First-principles data

formula & symmetry & method & remark & bulk modulus K [GPa] \\
\hline
ZrFeCo4 & F-43m & EAM (force field) & - & 194 \\
Cr1 Mn1 P2 & #194 & HSE & doubtful & 88 \\
In2O6BrCl & R3m & r²SCAN & - & 20 \\
TaMn4Mo5 & P4/mmm & r²SCAN & doubtful & 156 \\
C1 Ru1 Zr6 & #2 & MACE-MPA-0 (machine-learned potential) & - & 116 \\
Cu1 Hf1 Pd2 & #123 & GGA-PBEsol & - & 183 \\
Pt2 Sn5 & #166 & r²SCAN & - & 89 \\
Mo1 Rh8 & #139 & PET-OMAD-S (machine-learned potential) & - & 277 \\